Hf2Pt4Se8TeS3 (space group P1); r2SCAN+D3(BJ) (remark: doubtful: it includes the strain energy of another functional's geometry); energy of mixing from HfPt2Se4Te2 and HfPt2Se4S2 in the Cm structure 34.48 meV/atom
Hf2Pt4Se8Te3S (space group P1); r2SCAN+D3(BJ) (remark: doubtful: it includes the strain energy of another functional's geometry); energy of mixing from HfPt2Se4Te2 and HfPt2Se4S2 in the Cm structure 27.76 meV/atom